Computed values

Mo2WSe6 (Cm, #8) (at 1 GPa) was studied in AK13, where its calculated band gap equals 1.24 eV. Be2Sn2P3Bi (C2) was studied in LAK, where its calculated band gap equals 0.58 eV. RbKLiTiOF5 (Imm2) was studied in DFT-HSE06, where its calculated band gap equals 6.13 eV. Within DD-r2SCANH, Ba3SrTa2O9 (P-3m1, #164) is found to have a calculated band gap of 6.02 eV. RuPt2Al3 (P4/mmm, #123) was studied in vdW-DF3-opt1, where its calculated band gap equals 0.00 eV. Within DFT-HSE06, DyCu3Ga2 (P6/mmm, #191) is found to have a calculated band gap of 0.00 eV. Within DFT-PBEsol, Ag2GeTe2O (Cmc21, #36) is found to have a calculated band gap of 0.00 eV. Within DFT-HSE06, GaVO4 (I-4, #82) (at 6 GPa) (remark: doubtful: two programs disagree under PBEsol) is found to have a calculated band gap of 4.93 eV. Ti3Au (P4/mmm) (+2% biaxial strain in the (001) plane) was studied in SCAN, where its calculated band gap equals 0.00 eV. As measured, unstrained Ti3Au (A15, Pm-3n) has a band gap of 0 eV (a metal, no gap). Within DFT (LDA), MgHg2ZnS4 (P3m1, #156) is found to have a calculated band gap of 0.21 eV. Ti2CuZn (Cmmm, #65) was studied in AM05, where its calculated band gap equals 0.00 eV. Within SCAN0, RbLiSO4 (F-43m) is found to have a calculated band gap of 7.78 eV. ScInSe2O6F2 (Pm) was studied in r2SCAN+D3(BJ)-ATM, where its calculated band gap equals 4.13 eV. SiSn (Cm, #8) was studied in HSEsol (remark: doubtful), where its calculated band gap equals 0.26 eV. AlBN2 (P-4m2, #115) (at 5 GPa) was studied in DFT-PBEsol, where its calculated band gap equals 2.42 eV. Within DFT-PBEsol, TiOsAl2 (F-43m, #216) is found to have a calculated band gap of 0.34 eV.